{"compound": "AgCu4Sn", "space_group": "F-43m", "method": "r²SCAN", "lowest zone-centre optic mode frequency (negative when imaginary) [1/cm]": 77.25}
{"compound": "CsNaHgBi", "space_group": "R3m", "method": "PBEsol", "theoretical band gap E_g [eV]": 0.00}
{"compound": "ordered Ba₀.₅Sr₀.₅CuSF", "space_group": "P4mm", "method": "DD-r2SCANH", "theoretical smallest direct gap [eV]": 3.220}
{"compound": "Sn₂BiGaSe₂S₃", "space_group": "Cm", "system": "with the lattice vectors of Sn₂BiSbSe₂S₃", "method": "PBEsol", "median photon energy hν for optical transitions [eV]": 2.781}